Calculations on the etch step (*Si)SiHF2 + HF(g) → *SiH + SiHF3(g) (HF breaking the last Si-Si back bond) on mono-H-terminated Si(111), one H per top-layer Si (1.15 nm² cell) with ωB97M-V//r2SCAN+rVV10 with a CCSD(T) cluster correction (remark: r2SCAN+rVV10 missed its lab check on barriers) yield an energy barrier from the adsorbed state of 1.73 eV, a transition state energy with respect to the separated reactants of 1.46 eV and a barrier for the reverse step, starting from the adsorbed products of 3.08 eV. Calculations on the loss of one O atom from adsorbed CCO to the Ni(111) surface, leaving C2* and O* with harmonic transition-state theory on RPBE//rev-vdW-DF2 yield a log10 of the forward rate coefficient in s⁻¹ at 200 °C of -16.7, a log10 of the forward rate coefficient in s⁻¹ at 300 °C of -11.7, a log10 of the forward rate coefficient in s⁻¹ at 400 °C of -8.2 and a log₁₀(k_−1/s⁻¹), reverse step, per site with θ = 1 for each reacting adsorbate, T = 300 °C of -2.1.